Computed values

| Crystal | Case | Theory | Remark | Result |
|---|---|---|---|---|
| amorphous Al2O3 with 7.2 OH per nm² | reaction O-H* + Hf(NEtMe)4 → O-Hf(NEtMe)3* + HNEtMe (Hf(NEtMe)4 = tetrakis(ethylmethylamido)hafnium), 2.22 nm² cell, gas at 10 Pa | transition-state theory on r²SCAN+rVV10 | this method missed its lab check on sticking probabilities; an upper limit; includes a surface proton's move; no saddle was found; one patch of a glass that a learned potential made; the slab has a lower form; with estimated vibrations | log10 of the net rate per site in s⁻¹, ignoring competing reactions (150 °C) 4.1; log10 of the net rate per site in s⁻¹, ignoring competing reactions (250 °C) 4.1; log10 of the net rate per site in s⁻¹, ignoring competing reactions (350 °C) 4.0; log10 of the net rate per site in s⁻¹, ignoring competing reactions (450 °C) 4.0 |
| amorphous SiO2 with 4.1 OH per nm² | reaction O-H* + AsH3 → O-AsH2* + H2, 1.45 nm² cell, gas at 10 Pa | transition-state theory on r²SCAN+rVV10 | this method missed its lab check on sticking probabilities; one patch of a glass that a learned potential made; the slab has a lower form; with estimated vibrations | log10 of the net rate per site in s⁻¹, ignoring competing reactions (150 °C) -26.7; log10 of the net rate per site in s⁻¹, ignoring competing reactions (250 °C) -21.3; log10 of the net rate per site in s⁻¹, ignoring competing reactions (350 °C) -17.6; log10 of the net rate per site in s⁻¹, ignoring competing reactions (450 °C) -14.9 |
| Si(100)-(2×1) with H-Si-Si-H surface dimers (one H per dimer atom) | reaction Si-H* + HfI4 → Si-HfI3* + HI, supercell area 1.18 nm², p$_{gas}$ = 10 Pa | transition-state theory on rev-vdW-DF2//r²SCAN+rVV10 | this method missed its lab check on sticking probabilities; with estimated vibrations | log10 of the net rate per site in s⁻¹, ignoring competing reactions (150 °C) -16.3; log10 of the net rate per site in s⁻¹, ignoring competing reactions (250 °C) -13.5; log10 of the net rate per site in s⁻¹, ignoring competing reactions (350 °C) -11.6; log10 of the net rate per site in s⁻¹, ignoring competing reactions (450 °C) -10.2 |
| β-Si$_3$N$_4$(0001) slab carrying 6.0 OH and 6.0 NH surface groups per nm² | reaction C3H9Si* + H2 → C3H10Si + H* at a full inhibitor layer of (dimethylamino)trimethylsilane (bound by SiMe3(NMe2) + H* → SiC3H9* + C2H7N; 2.0 per nm²), supercell area 1.50 nm², p$_{gas}$ = 10 Pa | transition-state theory on HSE06-D3(BJ)//r²SCAN+rVV10 | r2SCAN+rVV10 missed its lab check on layers' densities and losses; the slab has a lower form | log10 of the net rate per site in s⁻¹, ignoring competing reactions (150 °C) -28.9; log10 of the net rate per site in s⁻¹, ignoring competing reactions (250 °C) -22.8; log10 of the net rate per site in s⁻¹, ignoring competing reactions (350 °C) -18.7; log10 of the net rate per site in s⁻¹, ignoring competing reactions (450 °C) -15.7 |
| amorphous HfO$_2$ with 6.7×10¹⁴ OH/cm² | reaction Hf(NMe2)4 → HfC8H24N4(H)* (in which the surface's O-H bond parts, with what it took from the surface in brackets; Hf(NMe2)4 = tetrakis(dimethylamido)hafnium) at a full inhibitor layer of hexamethyldisilazane (bound by SiMe3(NHSiMe3) + H* → SiC3H9* + SiC3H11N; 2.5 per nm²), less one molecule per cell,, supercell area 1.19 nm², p$_{gas}$ = 10 Pa | transition-state theory on HSE06-D3(BJ)//r²SCAN+rVV10 | not checked against measurements; a product has no bond to the surface, and might desorb; one patch of a glass that a learned potential made; the product can fall back, so it assumes a further step that takes 1 s; with estimated vibrations | log10 of the net rate per site in s⁻¹, ignoring competing reactions (150 °C) -9.1; log10 of the net rate per site in s⁻¹, ignoring competing reactions (250 °C) -11.4; log10 of the net rate per site in s⁻¹, ignoring competing reactions (350 °C) -12.9 |
| clean ruthenium (0001) surface | reaction HfCp2Me2 → C12H15Hf* + H* (by C-H scission; HfCp2Me2 = bis(cyclopentadienyl)dimethylhafnium) at a full inhibitor layer of pyridine (bound by pyridine → pyridine*; 2.5 per nm²), supercell area 1.57 nm², p$_{gas}$ = 10 Pa | transition-state theory on r²SCAN+rVV10 | not checked against measurements; assumes that the H is carried off; the inhibitors move aside, over an unknown barrier; with estimated vibrations | log10 of the net rate per site in s⁻¹, ignoring competing reactions (150 °C) -11.3; log10 of the net rate per site in s⁻¹, ignoring competing reactions (250 °C) -9.8; log10 of the net rate per site in s⁻¹, ignoring competing reactions (350 °C) -8.8 |
| clean tungsten (110) surface | reaction HfCp(NMe2)3 → Hf(C5H5)(NMe2)2* + NMe2* (HfCp(NMe2)3 = (cyclopentadienyl)tris(dimethylamido)hafnium) at a full inhibitor layer of benzaldehyde (bound by benzaldehyde → C7H5O* + ½ H2; 2.0 per nm²), supercell area 1.48 nm², p$_{gas}$ = 10 Pa | transition-state theory on optB88-vdW//r²SCAN+rVV10 | not checked against measurements; from a constrained structure, not a true saddle; the final products' energy is unknown; the inhibitors move aside, over an unknown barrier; with estimated vibrations | log10 of the net rate per site in s⁻¹, ignoring competing reactions (150 °C) -32.6; log10 of the net rate per site in s⁻¹, ignoring competing reactions (250 °C) -27.8; log10 of the net rate per site in s⁻¹, ignoring competing reactions (350 °C) -24.4 |
| amorphous Ta$_2$O$_5$ with 4.7×10¹⁴ OH/cm² | reaction O-H* + Mo(NtBu)2(NMe2)2 → O-Mo(NtBu)(NHtBu)(NMe2)2* (Mo(NtBu)2(NMe2)2 = bis(tert-butylimido)bis(dimethylamido)molybdenum), supercell area 1.27 nm², p$_{gas}$ = 10 Pa | transition-state theory on optB88-vdW//r²SCAN+rVV10 | r2SCAN+rVV10 missed its lab check on sticking probabilities; a lower, reacted state exists; crowded by its periodic images; one patch of a glass that a learned potential made; the product can fall back, so it assumes a further step that takes 1 s; the slab has a lower form; with estimated vibrations | log10 of the net rate per site in s⁻¹, ignoring competing reactions (150 °C) 0.0; log10 of the net rate per site in s⁻¹, ignoring competing reactions (250 °C) -0.1; log10 of the net rate per site in s⁻¹, ignoring competing reactions (350 °C) -2.0; log10 of the net rate per site in s⁻¹, ignoring competing reactions (450 °C) -4.2 |
| amorphous MoO$_3$ with 4.1 OH/nm² (model of the native oxide on Mo) | reaction O-H* + Mo(NMe2)4 → O-Mo(NMe2)3* + HNMe2 (Mo(NMe2)4 = tetrakis(dimethylamido)molybdenum), supercell area 1.46 nm², p$_{gas}$ = 10 Pa | transition-state theory on r²SCAN+rVV10 | this method missed its lab check on sticking probabilities; a higher saddle may lie on the way; a structure isn't fully relaxed; an unconfirmed saddle; its electronic state is in doubt; one patch of a glass that a learned potential made | log10 of the net rate per site in s⁻¹, ignoring competing reactions (150 °C) 0.2; log10 of the net rate per site in s⁻¹, ignoring competing reactions (250 °C) 2.4; log10 of the net rate per site in s⁻¹, ignoring competing reactions (350 °C) 3.7; log10 of the net rate per site in s⁻¹, ignoring competing reactions (450 °C) 4.0 |
| clean molybdenum (110) surface | reaction [C5H14NSi]* + GaMe3 → Me* + [C5H14NSi]GaMe2* (GaMe3 = trimethylgallium) at a full inhibitor layer of (dimethylamino)trimethylsilane (bound by SiMe3(NMe2) → SiC5H14N* + ½ H2; 2.0 per nm²), supercell area 1.54 nm², p$_{gas}$ = 10 Pa | transition-state theory on r²SCAN+rVV10 | not checked against measurements; from a constrained structure, not a true saddle; the product can fall back, so it assumes a further step that takes 1 s; with estimated vibrations | log10 of the net rate per site in s⁻¹, ignoring competing reactions (150 °C) -15.9; log10 of the net rate per site in s⁻¹, ignoring competing reactions (250 °C) -15.6; log10 of the net rate per site in s⁻¹, ignoring competing reactions (350 °C) -15.3 |
| (2×1)-reconstructed Si$_{0.5}$Ge$_{0.5}$(100) with each dimer atom capped by one H | reaction Ge-H* + HfCl4 → Ge-HfCl3* + HCl, supercell area 1.22 nm², p$_{gas}$ = 10 Pa | transition-state theory on r²SCAN+rVV10 | this method missed its lab check on sticking probabilities; one random arrangement of the alloy; with estimated vibrations | log10 of the net rate per site in s⁻¹, ignoring competing reactions (150 °C) -11.4; log10 of the net rate per site in s⁻¹, ignoring competing reactions (250 °C) -9.1; log10 of the net rate per site in s⁻¹, ignoring competing reactions (350 °C) -7.5; log10 of the net rate per site in s⁻¹, ignoring competing reactions (450 °C) -6.3 |
| bare TiN(100) | reaction aniline → C6H6N* + H* (by C-H scission, with the H going to the surface's N), 1.16 nm² cell, gas at 10 Pa | transition-state theory on optB88-vdW//r²SCAN+rVV10 | r2SCAN+rVV10 missed its lab check on sticking probabilities; the product can fall back, so it assumes a further step that takes 1 s; with estimated vibrations | log10 of the net rate per site in s⁻¹, ignoring competing reactions (150 °C) -15.9; log10 of the net rate per site in s⁻¹, ignoring competing reactions (250 °C) -14.5; log10 of the net rate per site in s⁻¹, ignoring competing reactions (350 °C) -14.4; log10 of the net rate per site in s⁻¹, ignoring competing reactions (450 °C) -14.3 |
| monoclinic ZrO$_2$(-111), hydroxylated (4.5 bridging OH per nm²) | reaction Ru(tmm)(CO)3 → Ru(tmm)(CO)2* + CO (Ru(tmm)(CO)3 = tricarbonyl(trimethylenemethane)ruthenium) at a full inhibitor layer of 3-hexyne (bound by hexyne + H* → C6H11*; 3.0 per nm²), supercell area 1.33 nm², p$_{gas}$ = 10 Pa | transition-state theory on r²SCAN+rVV10 | not checked against measurements; from a constrained structure, not a true saddle; the final products' energy is unknown; with estimated vibrations | log10 of the net rate per site in s⁻¹, ignoring competing reactions (150 °C) -47.3; log10 of the net rate per site in s⁻¹, ignoring competing reactions (250 °C) -38.4; log10 of the net rate per site in s⁻¹, ignoring competing reactions (350 °C) -32.4 |
| amorphous TiO$_2$ with 4.1×10¹⁴ OH/cm² | reaction OH* + AcOH → OAc* + H2O (AcOH = acetic acid), supercell area 1.46 nm², p$_{gas}$ = 10 Pa | transition-state theory on r²SCAN+rVV10 | this method missed its lab check on sticking probabilities; one patch of a glass that a learned potential made | log10 of the net rate per site in s⁻¹, ignoring competing reactions (150 °C) 4.5; log10 of the net rate per site in s⁻¹, ignoring competing reactions (250 °C) 4.5; log10 of the net rate per site in s⁻¹, ignoring competing reactions (350 °C) 4.4; log10 of the net rate per site in s⁻¹, ignoring competing reactions (450 °C) 4.4 |
| Cu2O(100) with 5.6 bridging OH per nm² (a model of copper's native oxide) | reaction OH* + BuPO3H2 → O2P(OH)Bu* + H2O (BuPO3H2 = butylphosphonic acid), 1.43 nm² cell, gas at 10 Pa | transition-state theory on r²SCAN+rVV10 | this method missed its lab check on sticking probabilities | log10 of the net rate per site in s⁻¹, ignoring competing reactions (150 °C) 4.3; log10 of the net rate per site in s⁻¹, ignoring competing reactions (250 °C) 4.3; log10 of the net rate per site in s⁻¹, ignoring competing reactions (350 °C) 4.2; log10 of the net rate per site in s⁻¹, ignoring competing reactions (450 °C) 4.1 |
| clean cobalt (0001) surface | reaction Ru(EtCp)2 → Ru(EtCp)* + EtCp* (Ru(EtCp)2 = bis(ethylcyclopentadienyl)ruthenium) at a full inhibitor layer of acetylacetone (enol) (bound by Hacac → C5H7O2* + ½ H2; 2.7 per nm²), supercell area 1.47 nm², p$_{gas}$ = 10 Pa | transition-state theory on r²SCAN+rVV10 | not checked against measurements; from a constrained structure, not a true saddle; the final products' energy is unknown; with estimated vibrations | log10 of the net rate per site in s⁻¹, ignoring competing reactions (150 °C) -56.2; log10 of the net rate per site in s⁻¹, ignoring competing reactions (250 °C) -45.7; log10 of the net rate per site in s⁻¹, ignoring competing reactions (350 °C) -38.5 |
| clean platinum (111) surface | reaction hexyne → C6H9* + H* (by C-H scission; hexyne = 3-hexyne), supercell area 1.07 nm², p$_{gas}$ = 10 Pa | transition-state theory on optB88-vdW//r²SCAN+rVV10 | r2SCAN+rVV10 missed its lab check on sticking probabilities; assumes that the H is carried off; its electronic state is in doubt | log10 of the net rate per site in s⁻¹, ignoring competing reactions (150 °C) 2.1; log10 of the net rate per site in s⁻¹, ignoring competing reactions (250 °C) 3.9; log10 of the net rate per site in s⁻¹, ignoring competing reactions (350 °C) 4.3; log10 of the net rate per site in s⁻¹, ignoring competing reactions (450 °C) 4.3 |
| bare Cu(111) | reaction Ru(EtCp)2 → C14H17Ru* + H* (by C-H scission; Ru(EtCp)2 = bis(ethylcyclopentadienyl)ruthenium) at a full inhibitor layer of 1-octanethiol (bound by OctSH → C8H17S* + ½ H2; 6.1 per nm²), less one molecule per cell,, 1.48 nm² cell, gas at 10 Pa | transition-state theory on r²SCAN+rVV10 | not checked against measurements; a structure isn't fully relaxed; from a constrained structure, not a true saddle; the final products' energy is unknown; with estimated vibrations | log10 of the net rate per site in s⁻¹, ignoring competing reactions (150 °C) -37.3; log10 of the net rate per site in s⁻¹, ignoring competing reactions (250 °C) -30.3; log10 of the net rate per site in s⁻¹, ignoring competing reactions (350 °C) -25.5 |